Simulation summary

According to HSE06 + SOC, holes in SrSiN2 in P21/c has a Seebeck coefficient at 900 K (doping 1e+18 per cm³) of 741 μV/K, a Seebeck coefficient at 900 K (doping 1e+19 per cm³) of 543 μV/K, a Seebeck coefficient at 900 K (doping 1e+20 per cm³) of 347 μV/K and a Seebeck coefficient at 900 K (doping 1e+21 per cm³) of 166 μV/K.
At the r2SCAN and HSE06 level, In2IrO6 in Pnnm, orthorhombic shows a highest polar longitudinal frequency of 749 cm-1.